Computed values

compound & symmetry & method & remark & formation energy [eV/atom] \\
\hline
Hg3In3AsP2Se3 & Cm & PBEsol & - & -0.22 \\
CrZnF6 & R-3 & r2SCAN & - & -2.69 \\
W2SrBaO8 & I-4 & rSCAN & doubtful: it includes the strain energy of another functional's geometry & -2.88 \\
NiRhPt4Al6 & I4/mmm & revTPSS & doubtful: it includes the strain energy of another functional's geometry & -0.88 \\
MgBaO2 & P3_121 & PBEsol & - & -2.63 \\
Cs2PbCl3I & I4mm & PBEsol & - & -1.61 \\
L21 TiMnCo2 & - & r2SCAN+rVV10 & doubtful & -0.42 \\
Ti4CN & I-4m2 & PET-OMAD-S (machine-learned potential) & - & -1.09 \\
WPt2Cu & Pmmm & r2SCAN & - & -0.20 \\
CdPb3Te4 & Pmmm & r2SCAN & - & -0.47 \\
V2LuLaO8 & I-4m2 & LDA & doubtful: it includes the strain energy of another functional's geometry & -3.28 \\
Ga6BAs7 & R3m & LDA & doubtful: it includes the strain energy of another functional's geometry & -0.19 \\
Ag3RbTeSe & P3m1 & MACE-MPA-0 (machine-learned potential) & - & -0.41 \\
Sr3Ti2HfO9 & P-3m1 & PBEsol & - & -3.29 \\
Ca2Ag3 & Immm & HSE06 & doubtful: it includes the strain energy of another functional's geometry & -0.26 \\
SnIn2Au3 & R32 & HSE06 & - & -0.07 \\
half-Heusler lithium zinc arsenide & - & r2SCAN & - & -0.64 \\
Ag4Li4SeS3 & Cm & PBEsol & - & -0.68 \\
AuCs4IBrCl & P2/m & mBEEF & - & -1.67 \\
PtPbS3Te & P3m1 & rVV10 & - & -0.24 \\
MgCa2Te3 & P-3m1 & SevenNet-0 (machine-learned potential) & - & -1.37 \\
Zr3TiO8 & I-42m & HSE06 & doubtful: it includes the strain energy of another functional's geometry & -3.47 \\
Al3CuY2 & P3m1 & MACE-MPA-0 (machine-learned potential) & - & -0.44 \\
HgSnSe & P3m1 & PBEsol & - & -0.24 \\